Calculated properties

r2SCAN meta-GGA predicts that Sr4Zn8SnGeSi6 (space group I-42m) (at 5 GPa) has a V/N of 18.6 Å^3/atom.